DFT results

bare Cu(111) versus amorphous SiO2 with 4.1 OH per nm², initial uptake of tetraisopropoxohafnium after the inhibitor aniline (100 Pa; a layer with a one-molecule gap in each cell wherever it stays), precursor at 10 Pa
functional: transition-state theory on rev-vdW-DF2//r2SCAN+rVV10 (no better than guessing on published processes)
remark: this method missed its lab check on sticking probabilities; first steps on ideal surfaces, not a film's selectivity; one patch of a glass that a learned potential made; the limits are for a further step that takes 1 s or no time; the slab has a lower form; this approach missed its lab check on selectivity; uptake on Cu(111) is rough
lower limit of log10 of the uptake-rate ratio Cu(111)/SiO₂ at 150 °C: -2.8
lower limit of log10 of the uptake-rate ratio Cu(111)/SiO₂ at 250 °C: -3.8
lower limit of log10 of the uptake-rate ratio Cu(111)/SiO₂ at 350 °C: -4.3
upper limit of log10 of the uptake rate on Cu(111) over that on SiO₂ at 150 °C: 0.0
upper limit of log10 of the uptake rate on Cu(111) over that on SiO₂ at 250 °C: -0.7
upper limit of log10 of the uptake rate on Cu(111) over that on SiO₂ at 350 °C: -1.6